First-principles data

Calculations on N2H4* → 2 NH2* on acac-precovered Rh(111) (1.9 acac/nm²) (1.57 nm² cell, acac: acetylacetonate) with r²SCAN+rVV10//rev-vdW-DF2 (remark: the same calculation in rev-vdW-DF2 missed its lab check on clean surfaces' barriers; the slab's lower magnetic state isn't used) yield an activation barrier relative to the adsorbed reactant of 0.85 eV and a reverse activation barrier from the separately adsorbed products of 1.79 eV. With RPBE//rev-vdW-DF2, we obtain for ring opening of adsorbed cyclo[C(CHCH3)CHCHCHCH] to adsorbed CH3CHC(CH)CHCHCH on Si-terminated CoSi2(111) an activation barrier relative to the adsorbed reactant of 1.07 eV and a transition-state energy referenced to the vapor-phase reactant of 0.84 eV. Calculations on C2H2* dissociation to 2 CH* on Ru(10-11) with r²SCAN+rVV10//rev-vdW-DF2 (remark: the same calculation in rev-vdW-DF2 missed its lab check) yield an activation barrier relative to the adsorbed reactant of 0.38 eV and a transition-state energy referenced to the vapor-phase reactant of -3.34 eV. With rev-vdW-DF2, we obtain for the reaction SiI3OH* → SiI2OH* + I* on Mo/Si-terminated tetragonal MoSi2(110) (remark: this method missed its lab check; the barrier may be too low, as DFT didn't follow the whole path) an activation barrier relative to the adsorbed reactant of 0.13 eV and a transition-state energy referenced to the vapor-phase reactant of -2.89 eV. Calculations on the reaction iPr-amd* → CH3CH(CH3)NCCH3* + CH3CH(CH3)N* on Al-terminated θ-CuAl2(001) (iPr-amd: N,N'-diisopropylacetamidinate) with RPBE//rev-vdW-DF2 yield an activation barrier relative to the adsorbed reactant of 0.70 eV. Calculations on the reaction CC(CF3)O* → CF3CO* + C* on Ir(211) with optB88-vdW//rev-vdW-DF2 (remark: the same calculation in rev-vdW-DF2 missed its lab check) yield an activation barrier relative to the adsorbed reactant of 0.95 eV. Calculations on the surface dissociation step B2(ad) → 2 B(ad) on molybdenum(110) with optB88-vdW//rev-vdW-DF2 (remark: the same calculation in rev-vdW-DF2 missed its lab check; the saddle has no imaginary mode on a rigid slab) yield an activation barrier relative to the adsorbed reactant of 0.56 eV. With RPBE//rev-vdW-DF2, we obtain for the reaction N(CH3)2* → CH3NCH2* + H* on Si-terminated C49-TiSi2(021) (axes a < c < b) an activation barrier relative to the adsorbed reactant of 1.50 eV. Calculations on the reaction ZnCl* → Zn* + Cl* on W(110) with optB88-vdW//rev-vdW-DF2 (remark: the same calculation in rev-vdW-DF2 missed its lab check; the saddle is mainly another motion than the bond's breaking) yield an activation barrier relative to the adsorbed reactant of 0.02 eV. With r²SCAN+rVV10//rev-vdW-DF2, we obtain for the reaction Ta(N(CH3)2)2(NH3)* → Ta(N(CH3)2)2(NH2)* + H* on N-terminated ε-TaN(10-11) (remark: the same calculation in rev-vdW-DF2 missed its lab check) an activation barrier relative to the adsorbed reactant of 0.66 eV. With r²SCAN+rVV10//rev-vdW-DF2, we obtain for CH2NH* dissociation to CHNH* + H* on Si-terminated PtSi(011) (cell axes ordered b < a < c) (remark: the same calculation in rev-vdW-DF2 missed its lab check) an activation barrier relative to the adsorbed reactant of 1.18 eV and a transition-state energy referenced to the vapor-phase reactant of -1.16 eV. With r²SCAN+rVV10//rev-vdW-DF2, we obtain for CH3CH(CH3)NH(ads) → CH3CH(CH3)N(ads) + H(ads) on NiAl(110) with mixed Al/Ni termination (remark: the same calculation in rev-vdW-DF2 missed its lab check) an activation barrier relative to the adsorbed reactant of 0.86 eV. With r²SCAN+rVV10//rev-vdW-DF2, we obtain for Ru(CH3C(CH2)C(CH2)CH2)(CO)3* → Ru(CO)3* + CH3C(CH2)C(CH2)CH2* on the Al-terminated RuAl(100) surface (remark: the same calculation in rev-vdW-DF2 missed its lab check) an activation barrier relative to the adsorbed reactant of 0.00 eV. Calculations on the reaction SiHN(C(CH3)(NCH3))(CH3)* → SiN(C(CH3)(NCH3))(CH3)* + H* on Sc/Si-terminated ScSi(010) (axes c < a < b) with optB88-vdW//rev-vdW-DF2 (remark: the same calculation in rev-vdW-DF2 missed its lab check; the program warned about an electronic state) yield an activation barrier relative to the adsorbed reactant of 0.42 eV.